Calculated properties

With r2SCAN's harmonic phonons, we obtain for Mg$_{2}$PN$_{3}$ [Cmc2$_{1}$] a ΔE$_{g}$(ZPR) at fixed lattice constants with r²SCAN phonons of -410 meV and a ΔE$_{g}$(300 K) at fixed lattice parameters with r2SCAN phonons of -491 meV.